DFT results

Q: What does HSE06 hybrid DFT give for intermetallic RuNi₂Cu (R3m)?
A: The average DOS within approximately ±0.2 eV of the Fermi level is 0.502 states/eV per atom, the electron spin polarization in an energy window around E_F is -45.84 % and the largest local magnetic moment (spin contribution) is 1.199 μB.

Task: estimate the GGA-PBEsol result for W₂TiSiC₄ (P3m1).
Answer: average DOS within approximately ±0.2 eV of the Fermi level 0.461 states/eV per atom, Voigt–Reuss–Hill shear modulus 61.20 GPa, aggregate Young's modulus Y (VRH) 167.9 GPa, stiffness matrix element C11 306.1 GPa, stiffness matrix element C12 168.6 GPa and stiffness matrix element C13 169.2 GPa